DFT results

CsPb2Cl5(100) (Immm), 10.8 Å thick film by DFT-PBEsol → electron affinity 3.01 eV
BeGeN2(100) (Pna2_1), 12.9 Å thick film by MS-PBEl → electron affinity 3.74 eV
LaAt3 (Cmcm), sheet, 2 layers by DFT (LDA) → electron affinity 4.09 eV
Hf2ZrSnS8 (C2/m), nanosheet, 3L by HSE12 → electron affinity 5.36 eV
AgVF6(100) (C2/m), 7.8 Å thick film by HSEsol+SOC → electron affinity 6.44 eV
ZrPt2Se4Te2 (Cm), nanosheet, 1 monolayer by r²SCAN+rVV10+SOC (remark: doubtful) → electron affinity 4.80 eV
ordered Ga0.8Al0.2P0.6Sb0.4(010) (Cm), 8.1 Å thick film by optPBE-vdW → electron affinity 4.17 eV
PdN2O6, nanosheet by vdW-DF3-opt2 (remark: doubtful: it relaxed to a cell whose proportions differ from the given one's by over 8%) → electron affinity 5.63 eV
antifluorite Rb2O(110), 4.7 Å thick film by HISS → electron affinity 0.84 eV
ordered Sr0.5Ca0.5CuAs(11-20) (P-3m1), 8.3 Å thick film by DFT-r2SCAN → electron affinity 2.81 eV
PbBiO2Cl (Cmcm), (110) surface, 10.2 Å film by DFT-PBEsol → electron affinity 3.17 eV
Th2S2SeH2, sheet by HISS → electron affinity 4.12 eV